We ran r2SCAN and r2SCAN+rVV10 on BaAg2HfSe4 [I222, orthorhombic] and found that its largest linear electro-optic coefficient is 5.58 pm/V, its max. electro-optic FOM (n³r) is 99.5 pm/V and its highest n³r normalized by the relative permittivity in the field direction is 7.64 pm/V.
When BaTi2O5 [C2] is calculated with DFT (r2SCAN), the largest linear electro-optic coefficient is 13.3 pm/V, the max. electro-optic FOM (n³r) is 143 pm/V and the highest n³r normalized by the relative permittivity in the field direction is 3.98 pm/V.
When Cu4TiSe4 [I-42m, tetragonal] is calculated with DFT (r2SCAN), the largest linear electro-optic coefficient is 4.47 pm/V, the max. electro-optic FOM (n³r) is 137 pm/V and the highest n³r normalized by the relative permittivity in the field direction is 12.7 pm/V.
We ran DFT (r2SCAN) on AuSiAs [C2] and found that its largest linear electro-optic coefficient is 2.67 pm/V, its max. electro-optic FOM (n³r) is 238 pm/V and its highest n³r normalized by the relative permittivity in the field direction is 11.5 pm/V.
When Ba2Sc2O5 [Ima2, orthorhombic] is calculated with DFT (r2SCAN), the largest linear electro-optic coefficient is 2.73 pm/V, the max. electro-optic FOM (n³r) is 21.6 pm/V and the highest n³r normalized by the relative permittivity in the field direction is 1.05 pm/V.
When AgZn2AlO4 [I-42m] is calculated with DFT (r2SCAN), the largest linear electro-optic coefficient is 6.47 pm/V, the max. electro-optic FOM (n³r) is 55.5 pm/V and the highest n³r normalized by the relative permittivity in the field direction is 6.07 pm/V.
We ran DFT (r2SCAN) on AlNb3(AsO4)6 [R3] and found that its largest linear electro-optic coefficient is 1.98 pm/V, its max. electro-optic FOM (n³r) is 12.0 pm/V and its highest n³r normalized by the relative permittivity in the field direction is 0.98 pm/V.
We ran r2SCAN and r2SCAN+rVV10 on chalcopyrite CdSnP2 [I-42d] and found that its largest linear electro-optic coefficient is 4.64 pm/V, its max. electro-optic FOM (n³r) is 160 pm/V and its highest n³r normalized by the relative permittivity in the field direction is 12.1 pm/V.